formula; symmetry; functional; remark; result
MgGa2Se4; I-42m; r²SCAN; without LO-TO splitting; highest optical phonon frequency at Γ 292 cm-1
ordered Mg0.5Hg0.25Zn0.25Te0.75S0.25; No. 8; r²SCAN; -; volume 29.9 Å³ per atom